Relaxed structures from a DFT study of these cases:
- W on Zn's site with added H near the interface of amorphous HfO2 on amorphous InGaZn4O7
- W on Zn's site near the interface of amorphous HfO2 on amorphous InGaZn4O7

They can include metastable forms and reference structures, such as a clean host or a free molecule. Learned potentials proposed many of the starting structures, and made any amorphous part.

A periodic cell (Ga11HHf40In11O157WZn43, charge +3, net moment 2 μB), relaxed in r2SCAN:
264
Lattice="11 0 0 0 11 0 0 0 26.5684" pbc="T T T"
O 4.353 8.633 0.181
O 10.985 7.106 0.507
O 2.943 6.479 0.69
O 9.744 9.467 0.849
In 1.574 2.456 0.861
O 6.758 8.925 0.929
Zn 0.201 10.742 1.037
Zn 7.32 7.069 1.06
O 6.181 5.489 1.335
Zn 5.982 1.792 1.444
O 1.349 4.419 1.468
Zn 2.825 8.337 1.461
In 8.013 10.464 1.547
O 5.232 10.988 1.497
O 1.831 9.907 1.701
Zn 4.436 5.992 1.938
O 10.963 1.522 2.003
Zn 3.383 0.021 2.065
Zn 10.189 7.9 2.092
O 7.891 1.398 2.264
O 2.714 1.801 2.481
O 9.014 4.091 2.55
Zn 5.516 9.16 2.509
Zn 7.035 4.343 2.647
Ga 9.394 2.325 2.674
O 8.48 7.163 2.708
O 5.61 3.087 2.823
O 4.255 7.753 2.893
Zn 1.577 5.111 3.215
O 0.232 6.503 3.536
O 3.562 5.337 3.604
O 7.14 9.916 3.564
Zn 1.052 1.74 3.731
In 3.803 3.122 3.76
O 10.293 9.18 3.84
O 4.15 10.42 3.862
In 9.182 5.618 4.022
Zn 8.181 8.49 4.25
Zn 5.891 0.172 4.41
O 10.018 1.822 4.433
O 1.778 3.442 4.414
O 7.266 4.742 4.596
Ga 3.786 6.981 4.569
Ga 0.474 7.976 4.594
Zn 10.075 10.913 4.61
O 2.306 8.291 4.905
O 4.965 1.866 5.103
Ga 2.903 10.065 5.087
O 1.426 0.289 5.179
Zn 6.376 3.189 5.266
O 8.374 7.121 5.557
O 10.164 4.846 5.773
O 5.139 7.315 5.791
Zn 1.111 4.46 5.924
Zn 9.6 2.975 6.009
Zn 6.638 6.017 5.992
O 2.487 5.852 6.143
O 9.229 10.56 6.307
O 0.081 7.782 6.385
O 6.288 10.747 6.39
O 7.841 2.342 6.617
O 5.479 4.338 6.727
O 3.75 9.988 6.745
Zn 4.655 0.981 6.781
Ga 1.205 1.202 6.792
Zn 5.604 8.914 6.837
Ga 7.848 0.508 7.002
O 0.403 2.81 6.99
Zn 1.949 7.437 6.992
In 9.535 6.393 7.194
Zn 10.399 9.398 7.242
Zn 3.881 5.186 7.294
O 2.8 1.174 7.76
O 7.639 5.574 7.838
O 0.548 10.87 7.947
In 6.767 3.548 8.211
O 5.346 1.911 8.409
Ga 2.793 10.347 8.389
O 6.69 8.458 8.458
O 2.122 8.577 8.458
O 2.693 4.17 8.682
O 10.717 5.44 8.705
O 9.886 8.142 8.728
Zn 0.696 3.761 8.77
O 4.431 6.468 8.78
O 7.81 0.197 8.889
Zn 3.546 2.476 9.003
Zn 5.863 0.252 9.294
In 6.506 6.537 9.331
In 8.315 9.238 9.532
O 4.332 10.136 9.515
Zn 3.958 8.166 9.641
Ga 0.399 0.532 9.705
O 8.126 3.121 9.688
O 0.379 2.277 9.993
In 0.695 8.647 10.03
O 5.806 4.449 10.287
In 3.756 5.113 10.312
Ga 9.978 5.919 10.296
O 1.935 10.64 10.279
O 10.257 10.255 10.441
Zn 7.888 1.453 10.491
O 8.181 6.376 10.737
O 2.507 7.803 10.932
O 3.528 2.3 10.962
O 5.483 7.74 10.993
H 6.031 8.544 11.003
O 6.039 0.941 11.221
Zn 7.844 4.33 11.155
O 0.02 7.095 11.291
In 3.732 0.152 11.417
O 9.974 4.403 11.364
Zn 5.404 2.831 11.568
O 7.816 9.306 11.58
Zn 10.512 2.57 11.687
W 1.823 6.509 12.142
O 8.914 1.41 12.155
Zn 9.316 10.464 12.155
O 1.556 4.744 12.259
Zn 2.381 2.67 12.479
Zn 7.965 7.534 12.466
O 4.672 9.732 12.628
O 3.686 6.395 12.824
Ga 4.786 7.896 12.905
Zn 6.405 10.715 12.913
O 8.022 4.007 13.147
Zn 9.922 5.004 13.126
O 0.664 1.998 13.173
O 5.162 3.853 13.235
O 3.623 1.041 13.397
O 6.347 7.065 13.512
O 1.407 7.687 13.554
Ga 8.15 2.229 13.726
O 9.276 6.745 13.759
O 10.079 10.017 13.835
O 6.457 1.537 13.916
Zn 6.54 5.085 13.87
Zn 0.611 0.256 14.17
Zn 3.79 5.027 14.249
Zn 10.579 8.145 14.162
O 2.783 3.316 14.347
O 7.1 9.585 14.382
Zn 3.879 10.391 14.63
Hf 4.707 2.259 14.693
O 4.31 8.362 14.808
O 10.594 4.564 14.868
O 9.192 1.578 15.082
Hf 0.954 3.09 15.114
O 1.932 10.042 15.055
Hf 2.292 7.908 15.473
Hf 8.688 10.237 15.476
O 7.134 5.932 15.604
Hf 6.41 7.889 15.58
O 2.842 5.994 15.665
Hf 9.195 5.827 15.755
O 0.771 1.294 15.888
O 4.877 3.952 15.949
O 0.298 7.493 15.93
O 4.672 0.745 16.051
O 8.485 8.165 16.077
O 8.284 4.024 16.269
O 10.386 9.912 16.53
O 7.597 0.435 16.633
O 1.699 3.652 16.882
O 5.23 6.634 17.011
Hf 8.767 2.201 17.102
O 5.848 9.168 17.053
Hf 1.288 10.645 17.086
O 2.619 8.873 17.245
Hf 6.49 4.716 17.335
Hf 3.272 4.889 17.336
O 9.764 6.171 17.609
Hf 5.821 0.151 17.704
Hf 10.367 8.122 17.704
O 10.107 3.567 18.13
O 2.014 1.042 18.23
O 10.101 1.074 18.233
O 7.179 2.809 18.194
Hf 4.393 8.047 18.202
O 4.821 4.268 18.493
Hf 0.819 2.555 18.615
O 3.011 6.447 18.582
O 7.423 5.774 18.734
O 0.336 9.704 18.74
O 8.788 8.723 18.875
O 4.561 10.014 18.923
O 7.359 0.199 19.097
O 5.081 1.566 19.253
O 2.243 4.013 19.279
Hf 9.252 5.066 19.326
O 0.51 7.264 19.344
Hf 9.321 10.682 19.573
O 5.542 7.581 19.83
Hf 4.133 3.339 20.149
Hf 7.079 1.964 20.27
Hf 1.74 5.836 20.26
Hf 7.588 7.851 20.294
O 8.475 3.612 20.454
Hf 1.055 8.95 20.518
Hf 4.295 0.061 20.585
O 0.479 2.159 20.573
O 2.343 10.507 20.613
O 10.824 4.93 20.684
O 8.86 1.15 20.846
O 8.829 6.485 20.921
O 2.619 7.676 21.003
O 5.855 3.444 21.135
O 10.772 10.455 21.108
O 3.287 1.804 21.175
O 3.544 5.079 21.278
O 8.28 9.559 21.273
O 6.08 0.609 21.509
Hf 9.819 2.722 21.708
Hf 4.658 7.386 21.719
Hf 1.53 0.915 21.879
O 4.664 9.494 21.879
O 10.905 7.985 22.047
O 6.652 8.028 22.181
O 1.344 5.869 22.394
Hf 10.115 5.995 22.523
O 5.75 5.9 22.681
Hf 6.516 10.079 22.743
O 7.864 2.551 22.757
O 1.669 3.151 22.946
O 1.496 9.736 22.946
Hf 9.856 9.872 22.888
O 10.774 1.209 23.016
Hf 6.499 4.072 23.001
O 10.262 4.005 23.22
Hf 2.876 4.603 23.2
O 3.613 7.31 23.436
Hf 1.58 7.71 23.391
O 8.23 5.487 23.454
O 8.24 10.887 23.574
O 2.482 0.932 23.733
O 4.587 3.479 23.664
O 8.84 8.218 23.742
Hf 7.065 7.094 24.103
O 5.683 0.609 24.287
O 10.975 6.76 24.438
O 6.032 8.906 24.525
Hf 0.445 2.522 24.566
Hf 7.739 1.503 24.699
O 10.725 9.725 24.765
Hf 4.053 1.869 24.901
Zn 9.065 4.198 24.937
O 2.466 5.665 24.887
Hf 1.811 10.441 24.931
O 7.125 3.57 25.004
O 9.498 2.128 25.197
O 2.138 8.446 25.233
O 5.591 6.141 25.307
O 2.345 2.944 25.544
Hf 3.893 7.175 25.504
Hf 9.864 8.083 25.615
O 10.909 4.163 25.746
O 3.602 0.041 25.843
O 8.199 6.986 25.891
O 0.83 0.878 26.037
Hf 5.527 10.186 26.09
O 7.28 0.355 26.318
Zn 5.86 4.395 26.268
Hf 1.104 5.606 26.426
O 5.035 2.621 26.48

A periodic cell (Ga11HHf40In11O157WZn43, charge +5), relaxed in r2SCAN:
264
Lattice="11 0 0 0 11 0 0 0 26.5684" pbc="T T T"
O 4.355 8.619 0.149
O 10.972 7.068 0.541
O 2.929 6.491 0.659
In 1.738 2.396 0.77
O 6.756 8.967 0.898
O 9.792 9.464 0.877
Zn 5.775 1.731 0.968
Zn 7.319 7.066 1.075
Zn 0.273 10.741 1.076
O 6.185 5.475 1.333
O 1.427 4.35 1.399
Zn 2.834 8.354 1.459
In 8.059 10.448 1.522
O 5.202 0.001 1.842
O 1.86 9.91 1.83
Zn 4.453 6.068 1.88
O 0.034 1.535 2.001
Zn 10.188 7.86 2.141
O 8.024 1.231 2.539
O 2.777 1.793 2.477
O 5.685 2.866 2.511
Zn 3.365 10.931 2.481
O 8.995 4.034 2.565
Zn 7.024 4.216 2.577
Zn 5.615 9.108 2.624
Ga 9.484 2.302 2.731
O 8.453 7.136 2.738
O 4.274 7.793 2.893
Zn 1.553 5.032 3.157
Zn 6.27 0.882 3.483
O 3.581 5.316 3.505
In 3.926 3.179 3.603
O 0.14 6.338 3.617
O 7.119 9.907 3.603
Zn 1.105 1.749 3.708
In 9.109 5.551 4.047
O 10.217 9.041 3.974
Zn 8.192 8.482 4.266
O 1.866 3.416 4.404
O 10.068 1.839 4.489
O 7.166 4.725 4.536
Ga 3.666 6.932 4.543
O 2.166 8.153 4.548
O 3.933 10.557 4.456
Zn 10.096 10.879 4.635
Ga 0.373 7.782 4.732
O 5.262 2.008 4.867
O 1.165 0.144 5.127
Ga 2.53 9.798 5.264
Zn 6.484 3.271 5.566
O 8.249 7.101 5.654
O 5.078 7.338 5.692
Zn 1.091 4.488 5.83
O 10.107 4.84 5.856
Zn 6.53 6.029 5.896
Zn 4.487 0.69 5.962
Zn 9.61 2.938 6.064
O 2.48 5.874 6.083
O 9.157 10.615 6.325
Zn 5.862 8.817 6.543
O 0.147 7.77 6.585
Ga 1.239 1.157 6.674
O 6.125 10.728 6.712
O 5.481 4.53 6.835
O 7.846 2.392 6.856
O 0.459 2.763 6.935
Ga 7.829 0.529 7.11
O 2.762 9.221 7.06
O 3.015 1.007 7.265
In 9.475 6.412 7.281
Zn 2.02 7.379 7.307
Zn 10.254 9.414 7.301
Zn 3.755 5.137 7.376
O 0.605 10.863 7.974
O 7.773 5.413 8.134
In 6.625 3.659 8.44
O 6.33 8.251 8.396
Ga 2.651 10.455 8.439
Zn 5.6 0.319 8.547
O 5.272 2.133 8.633
O 9.316 8.265 8.596
Zn 0.617 3.759 8.65
O 2.583 4.042 8.746
O 10.807 5.529 8.737
O 3.311 6.758 8.709
O 7.664 0.262 9.001
Zn 3.407 2.324 9.063
Zn 4.471 8.178 9.227
O 4.309 10.136 9.344
Ga 0.443 0.788 9.601
In 6.758 6.473 9.604
O 10.82 2.438 9.814
O 2.288 0.665 9.888
O 5.261 5.015 9.992
In 7.13 9.459 10.047
O 1.69 8.765 10.06
In 3.168 5.345 10.323
In 10.371 8.675 10.265
Ga 10.23 5.769 10.419
O 7.237 3.275 10.533
Zn 7.568 1.41 10.715
O 10.578 10.688 10.758
O 8.44 6.241 10.899
O 5.805 7.978 10.881
O 3.885 2.39 11.105
O 6.281 0.027 11.34
In 4.081 0.278 11.31
O 0.32 7.08 11.306
Zn 5.442 3.564 11.38
O 8.613 9.019 11.479
H 0.695 10.398 11.625
Zn 10.535 2.518 11.738
Zn 8.301 4.381 11.706
O 10.302 4.446 11.668
O 3.44 6.959 11.773
W 2.102 8.314 11.785
O 3.687 9.305 12.032
O 2.142 4.684 12.093
O 8.839 1.583 12.314
Zn 2.415 2.695 12.304
O 1.305 9.976 12.339
Zn 9.267 10.689 12.312
Zn 8.2 7.423 12.591
Ga 4.993 7.909 12.601
O 0.81 1.854 13.03
Zn 0.397 5.537 12.974
O 5.048 4.101 13.207
Zn 6.327 0.061 13.351
O 4.364 0.623 13.405
O 6.438 7.03 13.39
O 1.524 7.601 13.456
O 8.175 4.264 13.602
Zn 3.304 4.912 13.71
O 9.582 6.762 13.785
O 10.074 10.039 13.928
Zn 0.85 0.029 14.026
Ga 8.366 2.46 14.023
O 6.645 1.874 14.06
Zn 6.402 5.099 14.07
O 2.857 2.949 14.283
Zn 10.724 8.215 14.318
O 7.145 9.622 14.284
O 4.47 8.371 14.462
O 10.959 4.513 14.607
Hf 4.797 2.363 14.756
Zn 3.984 10.373 14.872
Hf 0.931 2.775 15.039
O 2.11 9.853 15.036
O 9.645 1.925 15.223
Hf 9.245 5.384 15.343
O 2.987 5.824 15.357
Hf 2.522 7.801 15.434
Hf 6.452 7.898 15.51
Hf 8.741 10.186 15.522
O 7.222 5.978 15.621
O 0.987 0.978 15.797
O 5.038 3.914 16.01
O 0.612 7.64 15.989
O 4.723 0.834 16.105
O 8.427 8.309 16.13
O 8.177 3.845 16.209
O 7.643 0.561 16.477
O 10.396 9.853 16.607
O 1.801 3.457 16.748
O 5.251 6.696 16.902
O 5.832 9.218 16.928
O 2.918 8.841 17.139
Hf 1.387 10.399 17.053
Hf 8.807 2.171 17.236
Hf 3.326 4.793 17.17
O 9.722 6.021 17.159
Hf 6.6 4.772 17.392
Hf 10.263 7.948 17.574
Hf 5.877 0.177 17.687
O 10.221 3.53 18.101
O 2.076 0.819 18.204
O 10.227 0.982 18.234
Hf 4.472 8.006 18.199
O 7.263 2.948 18.307
O 2.949 6.38 18.355
Hf 0.929 2.389 18.506
O 4.864 4.373 18.471
O 7.616 5.894 18.746
O 0.572 9.272 18.664
O 8.842 8.692 18.907
O 4.734 9.984 18.942
O 7.506 0.359 18.968
O 5.143 1.575 19.207
O 2.296 3.924 19.155
Hf 9.516 5.163 19.211
O 0.164 6.718 19.192
Hf 9.329 10.665 19.59
O 5.592 7.483 19.831
Hf 4.178 3.326 20.08
Hf 1.755 5.706 20.15
Hf 7.18 2.063 20.305
Hf 7.644 7.74 20.271
O 8.603 3.696 20.423
O 0.577 2.075 20.472
Hf 1.137 8.922 20.532
Hf 4.365 0.071 20.562
O 2.414 10.437 20.643
O 8.955 1.199 20.83
O 10.889 4.713 20.775
O 2.673 7.57 20.756
O 8.912 6.434 20.952
O 10.83 10.42 21.037
O 3.329 1.788 21.121
O 5.892 3.501 21.088
O 3.468 4.94 21.26
O 8.302 9.577 21.259
O 6.164 0.59 21.438
Hf 9.988 2.806 21.575
Hf 4.673 7.42 21.71
Hf 1.563 0.892 21.851
O 4.727 9.494 21.853
O 10.939 7.938 22.022
O 6.706 8.006 22.157
O 1.353 5.859 22.361
Hf 10.124 5.938 22.521
O 7.807 2.553 22.717
O 5.713 5.93 22.679
Hf 6.613 10.056 22.663
O 1.556 3.028 22.829
O 1.462 9.673 22.938
Hf 9.924 9.881 22.878
O 10.8 1.119 23.007
Hf 6.469 4.101 22.975
Hf 2.765 4.487 23.166
O 10.216 3.952 23.252
O 3.578 7.419 23.403
Hf 1.533 7.652 23.443
O 8.213 5.484 23.481
O 2.593 0.821 23.648
O 4.547 3.466 23.561
O 8.276 10.866 23.604
O 8.866 8.235 23.749
Hf 7.092 7.113 24.097
O 5.712 0.644 24.251
Hf 0.329 2.509 24.549
O 10.945 6.719 24.463
O 6.074 8.96 24.503
Hf 7.709 1.532 24.595
Hf 4.052 1.823 24.744
O 2.425 5.688 24.818
O 10.746 9.716 24.778
Hf 1.832 10.42 24.907
O 7.056 3.561 25
Zn 9.001 4.213 24.972
O 9.443 2.085 25.243
O 2.252 2.951 25.347
O 5.589 6.187 25.291
O 2.1 8.441 25.276
Hf 3.862 7.164 25.467
Hf 9.878 8.081 25.632
O 3.65 0.043 25.845
O 10.832 4.172 25.751
O 8.189 7.028 25.908
O 0.872 0.852 26.029
Hf 5.522 10.123 26.068
Zn 5.789 4.446 26.234
O 4.732 2.799 26.366
Hf 1.081 5.576 26.402
O 7.086 0.566 26.457

A periodic cell (Ga11HHf40In11O157WZn43, charge +5), relaxed in r2SCAN:
264
Lattice="11 0 0 0 11 0 0 0 26.5684" pbc="T T T"
O 4.365 8.632 0.129
O 10.979 7.074 0.536
O 2.936 6.505 0.651
In 1.732 2.395 0.788
O 6.778 8.988 0.869
O 9.802 9.472 0.87
Zn 5.784 1.746 0.982
Zn 7.33 7.08 1.07
Zn 0.286 10.741 1.088
O 6.198 5.49 1.329
O 1.445 4.36 1.407
Zn 2.841 8.375 1.42
In 8.078 10.472 1.506
O 5.207 0.014 1.846
Zn 4.455 6.061 1.85
O 1.867 9.909 1.855
O 0.038 1.536 2.012
Zn 10.197 7.868 2.137
O 8.015 1.256 2.525
O 2.781 1.789 2.488
O 5.683 2.899 2.51
Zn 3.375 10.93 2.51
O 9.006 4.04 2.569
Zn 7.035 4.232 2.577
Zn 5.654 9.127 2.585
Ga 9.488 2.307 2.741
O 8.462 7.145 2.729
O 4.314 7.817 2.846
Zn 1.569 5.044 3.169
Zn 6.278 0.865 3.494
O 3.596 5.344 3.511
In 3.932 3.185 3.602
O 0.15 6.337 3.619
O 7.152 9.916 3.581
Zn 1.113 1.743 3.727
In 9.112 5.561 4.05
O 10.245 9.044 3.959
Zn 8.206 8.488 4.266
O 1.88 3.42 4.401
O 10.075 1.83 4.493
O 7.174 4.729 4.54
Ga 3.762 6.986 4.471
O 3.94 10.552 4.472
O 2.21 8.115 4.598
Ga 0.391 7.784 4.724
Zn 10.115 10.87 4.651
O 5.264 1.99 4.858
O 1.176 0.135 5.147
Ga 2.545 9.792 5.291
Zn 6.514 3.244 5.533
O 8.276 7.102 5.64
O 5.103 7.329 5.698
Zn 1.045 4.452 5.828
O 10.089 4.823 5.857
Zn 6.563 6.015 5.942
Zn 4.479 0.701 5.991
Zn 9.611 2.917 6.077
O 2.461 5.761 6.167
O 9.166 10.598 6.333
O 0.168 7.771 6.571
Zn 5.84 8.82 6.572
Ga 1.246 1.134 6.714
O 6.121 10.722 6.707
O 5.484 4.48 6.795
O 7.85 2.372 6.851
O 0.464 2.749 6.944
Ga 7.826 0.505 7.112
O 2.793 9.204 7.07
Zn 2.092 7.342 7.202
O 3.015 0.981 7.304
Zn 3.706 4.819 7.263
In 9.495 6.419 7.279
Zn 10.274 9.41 7.322
O 0.622 10.857 8.004
O 7.732 5.436 8.063
In 6.634 3.649 8.423
O 6.327 8.252 8.421
Ga 2.611 10.395 8.504
Zn 5.596 0.33 8.556
O 5.255 2.148 8.572
Zn 0.656 3.768 8.649
O 9.336 8.232 8.6
O 10.798 5.51 8.739
O 2.631 4.045 8.767
O 7.625 0.256 8.993
O 3.083 6.98 8.951
Zn 3.403 2.283 9.101
Zn 4.521 8.202 9.317
H 2.108 7.989 9.436
O 4.317 10.155 9.362
In 6.786 6.476 9.601
Ga 0.452 0.774 9.67
O 2.29 0.654 9.942
O 10.932 2.471 9.854
O 1.713 8.835 9.88
O 5.26 5.038 9.953
In 7.168 9.459 10.085
In 10.392 8.752 10.255
In 3.185 5.379 10.358
Ga 10.251 5.777 10.424
O 7.251 3.268 10.508
O 10.278 10.761 10.555
Zn 7.612 1.394 10.712
O 8.454 6.215 10.894
O 5.822 7.97 10.913
O 3.934 2.37 11.102
O 0.408 7.123 11.206
O 6.295 0.021 11.344
In 4.077 0.24 11.317
Zn 5.464 3.572 11.358
O 8.635 8.97 11.516
Zn 8.309 4.356 11.712
O 10.304 4.467 11.686
Zn 10.568 2.533 11.755
W 1.982 8.286 11.914
O 3.466 6.845 11.998
O 3.601 9.245 11.983
O 2.085 4.64 12.058
O 8.867 1.601 12.305
Zn 2.443 2.685 12.263
O 1.165 9.787 12.267
Zn 9.364 10.694 12.284
Zn 8.223 7.388 12.603
Ga 4.966 7.86 12.621
O 0.856 1.826 13.022
Zn 0.383 5.463 13.036
O 5.072 4.14 13.175
Zn 6.309 0.031 13.335
O 4.339 0.594 13.401
O 6.465 7.051 13.428
O 1.488 7.488 13.517
O 8.178 4.23 13.613
Zn 3.354 5.053 13.572
O 9.649 6.694 13.769
Zn 0.846 0.023 13.948
O 10.089 10.027 13.917
O 6.611 1.862 13.999
Ga 8.342 2.416 14.006
Zn 6.413 5.108 14.088
O 2.926 2.989 14.233
O 7.152 9.661 14.328
Zn 10.643 8.216 14.411
O 4.471 8.396 14.471
O 10.924 4.378 14.636
Hf 4.817 2.367 14.746
Zn 3.972 10.368 14.883
Hf 1.097 2.786 15.031
O 2.075 9.841 14.981
O 9.422 1.605 15.238
O 2.998 5.824 15.312
Hf 9.249 5.345 15.36
Hf 2.537 7.802 15.459
Hf 6.501 7.926 15.522
Hf 8.75 10.32 15.497
O 7.254 5.977 15.644
O 0.963 0.998 15.757
O 5.092 3.92 15.992
O 0.624 7.664 16.025
O 4.69 0.843 16.106
O 8.473 8.346 16.093
O 8.208 3.797 16.196
O 7.542 0.535 16.55
O 10.38 9.885 16.599
O 1.885 3.456 16.756
O 5.239 6.689 16.891
O 5.827 9.205 16.954
Hf 1.363 10.41 17.022
Hf 3.373 4.834 17.135
O 2.933 8.893 17.122
O 9.729 6.027 17.153
Hf 8.765 2.131 17.26
Hf 6.612 4.768 17.397
Hf 10.227 7.977 17.56
Hf 5.834 0.184 17.703
O 10.222 3.529 18.087
O 2.041 0.829 18.178
O 10.199 0.987 18.25
Hf 4.472 8.015 18.194
O 7.251 2.971 18.326
O 2.936 6.407 18.31
Hf 0.922 2.409 18.514
O 4.87 4.39 18.465
O 0.564 9.28 18.643
O 7.625 5.908 18.742
O 8.821 8.711 18.908
O 7.481 0.392 19.004
O 4.721 9.979 18.97
O 5.117 1.588 19.215
O 2.284 3.939 19.171
Hf 9.524 5.169 19.205
O 0.152 6.732 19.194
Hf 9.302 10.679 19.607
O 5.587 7.476 19.824
Hf 4.165 3.34 20.073
Hf 1.745 5.724 20.139
Hf 7.174 2.079 20.334
Hf 7.636 7.739 20.267
O 8.607 3.705 20.424
O 0.574 2.082 20.474
Hf 1.127 8.936 20.511
Hf 4.354 0.082 20.577
O 2.401 10.454 20.635
O 2.67 7.589 20.728
O 10.891 4.721 20.772
O 8.949 1.209 20.857
O 8.912 6.442 20.947
O 10.822 10.43 21.033
O 3.319 1.806 21.127
O 5.876 3.522 21.09
O 3.471 4.973 21.251
O 8.292 9.586 21.265
O 6.149 0.606 21.456
Hf 9.99 2.818 21.579
Hf 4.664 7.427 21.7
Hf 1.558 0.9 21.856
O 4.719 9.5 21.858
O 10.932 7.959 22.018
O 6.699 8.01 22.147
O 1.347 5.883 22.35
Hf 10.122 5.95 22.516
O 7.787 2.567 22.71
O 5.7 5.944 22.682
Hf 6.611 10.059 22.66
O 1.556 3.053 22.841
O 1.465 9.696 22.935
Hf 9.917 9.894 22.875
O 10.8 1.133 23.011
Hf 6.457 4.118 22.977
Hf 2.766 4.517 23.151
O 10.212 3.966 23.254
O 3.562 7.421 23.39
Hf 1.52 7.676 23.439
O 8.206 5.497 23.471
O 4.538 3.483 23.567
O 8.269 10.879 23.604
O 2.588 0.842 23.652
O 8.857 8.25 23.749
Hf 7.09 7.122 24.093
O 5.703 0.656 24.264
O 10.94 6.73 24.454
O 6.069 8.97 24.492
Hf 7.703 1.547 24.592
Hf 0.33 2.521 24.556
Hf 4.043 1.844 24.756
O 2.423 5.692 24.819
O 10.747 9.716 24.768
Hf 1.831 10.436 24.907
O 7.058 3.577 24.997
Zn 8.998 4.231 24.97
O 9.439 2.098 25.236
O 5.588 6.196 25.289
O 2.101 8.455 25.274
O 2.245 2.953 25.375
Hf 3.862 7.175 25.45
Hf 9.877 8.087 25.628
O 3.644 0.058 25.849
O 10.828 4.184 25.756
O 8.193 7.023 25.9
O 0.863 0.853 26.036
Hf 5.524 10.145 26.053
Zn 5.797 4.457 26.236
O 4.743 2.811 26.372
Hf 1.087 5.576 26.407
O 7.089 0.585 26.453
